Computed values

With transition-state theory on r2SCAN+rVV10, we obtain for MoO2Cl2 adsorbed on a full inhibitor layer of dichlorodimethylsilane (bound by SiMe2Cl2 + H* → SiC2H6Cl* + HCl; 2.6 per nm²) on non-crystalline Si3N4 with 4.3 surface NH2 and 4.3 surface NH per square nanometer (lateral cell area: 1.16 nm²) (remark: not checked against measurements; one patch of a glass that a learned potential made; the slab has a lower form; with estimated vibrations) an Arrhenius activation energy of molecular desorption at 400 °C of 0.80 eV, a log10 of the frequency factor for molecular desorption in s⁻¹ at 400 °C of 18.8, a log10 k_des (k_des in s⁻¹) for desorption of the intact molecule at 250 °C of 11.1 and a log10 k_des (k_des in s⁻¹) for desorption of the intact molecule at 400 °C of 12.8.

With r²SCAN, we obtain for vacancy-mediated silicon diffusion in hexagonal tantalum nitride (TaN) (No. 187) (N-site substitutional–vacancy pair, vacancy also on the N site) a Q_Bader(Si), lowest-energy state of -0.75 e, a magnetic moment of Si in the lowest-energy state of 0.0 μ_B, a relaxation volume in the lowest-energy state of 12.0 Å^3, a shortest Si–Ta interatomic distance in the most stable configuration of 2.33 Å and a shortest Si–N interatomic distance in the most stable configuration of 2.94 Å.

With BEEF-vdW on rescaled rev-vdW-DF2 geometries, we obtain for stepped Mo(321) with one Mo atom at a depth of 2.3 Å replaced by Cu (remark: the same calculation in rev-vdW-DF2 missed its lab check on pure metals) a substitutional formation energy E_form (Cu supplied by solid copper, Mo removed to solid molybdenum) of 1.21 eV and a seg. energy (ref. like site at depth 4.0 Å, negative favors this site) of 0.12 eV.

With PBE0-D3(BJ)//ωB97X-D3(BJ), we obtain for gaseous SeCl(OiPr) (name: chloro(isopropoxo)selenium) (remark: not checked against measurements) a vertical IP of 8.66 eV, a vertical EA of 0.16 eV, an EA (adiabatic) of 1.71 eV and a vertical photodetachment energy of the anion of 3.31 eV.

Calculations on a titanium substitutional on hafnium in monoclinic HZO (HfZrO4) (No. 7) (polar orthorhombic phase, Hf and Zr in alternate (001) planes, charge +2, spin 1, about C1 symmetry, nucleus: O with 2 Zr at 2.19 to 2.31 Å, 1 Ti at 2.21 Å and 1 O at 2.49 Å, with the most spin) with HSE (remark: a lower, rearranged state exists) yield a l = 1 component of the spin population in the atom's PAW sphere of 0.688 electrons.

Calculations on substitutional Sb at a Si dangling-bond site back-bonded to three N atoms near the SiO2/Si3N4 interface (distance from interface 1 into the amorphous Si3N4: 6.8 Å) with HSE (remark: one site in one model; a metastable level; this method missed its lab check) yield a thermodynamic transition level ε(0/-1) relative to the valence band maximum of amorphous Si3N4 of 3.03 eV.

Calculations on (0001)-oriented wurtzite Al0.67Sc0.33N between shorted (111)-oriented platinum electrodes (8 cation planes thick, ordered alloy with zigzag chains of the rarer cation, fcc Pt strained to fit the film, abrupt single-domain model, with Mg in place of all the outermost cations at its top interface, polarized away from the top interface) with HSE06 band edges on the r2SCAN+rVV10 line-up (remark: this method missed its lab check) yield an n-type Schottky barrier with polarisation pointing away from the interface of 2.51 eV, an n-type Schottky barrier with polarisation pointing towards the interface of 2.45 eV, a p-type Schottky barrier with polarisation pointing away from the interface of 1.67 eV and a p-type Schottky barrier with polarisation pointing towards the interface of 1.73 eV.

With r2SCAN-D4//ωB97X-D3(BJ), we obtain for the gas-phase dissociative electron attachment e⁻ + RuCpEt(CO)2 → RuCp(CO)2⁻ + C2H5 (remark: not checked against measurements) a 0 K thermochemical limit for the reaction of 0.19 eV.